Simulation summary

| Formula | Method | Remark | Result |
|---|---|---|---|
| gas-phase reaction Ru(CO)5 → Ru(CO)4 + CO | a collision-limit estimate on PBE0-D3(BJ) | not checked against measurements | common logarithm of an upper bound on the high-pressure-limit rate constant in s⁻¹ at 200 °C 3.0 |
| gas-phase reaction LaCp2(NH2) → LaCp2 + NH2 | a collision-limit estimate on CCSD(T)//PBE0-D3(BJ) | not checked against measurements; a large T1 diagnostic | common logarithm of an upper bound on the high-pressure-limit rate constant in s⁻¹ at 200 °C -26.1; common logarithm of an upper bound on the high-pressure-limit rate constant in s⁻¹ at 300 °C -18.5; common logarithm of an upper bound on the high-pressure-limit rate constant in s⁻¹ at 400 °C -13.1 |